amorphous Al2O3 with 7.2 F per nm², C atom (in CF; bonded to F, and to O and Al of the surface) of reacted CF2 (split into CF (on Al and O) and F (on Al)), coverage 0.90 per nm² / HSE06 ΔSCF on r2SCAN+rVV10 geometries (remark: not checked against measurements; one small patch, and a learned potential made the glass; the surface is metastable, as it has a lower form; other products may be lower; less sure, as electrons probably drifted into a level that the hole pulls down) / C 1s chemical shift referenced to the carbon atom bonded to 2 F in the free CF2 molecule: -2.31 eV